According to r2SCAN ΔSCF, the O_S-F_S associate in 2H-moly disulfide in P63/mmc, hexagonal (2H polytype, at the measured lattice, charge +1, atom: Mo with 1 O at 2.04 Å, 1 F at 2.22 Å and 4 S at 2.38 Å, 2.0 Å from the defect) (remark: such values missed their lab check, which had only other elements) has a Mo 3d XPS chemical shift relative to the defect-free host of 0.94 eV, an initial-state component of the molybdenum 3d XPS chemical shift, referenced to the defect-free host of 1.02 eV and a screening contribution to the Mo 3d binding-energy shift with respect to the pristine crystal of -0.08 eV.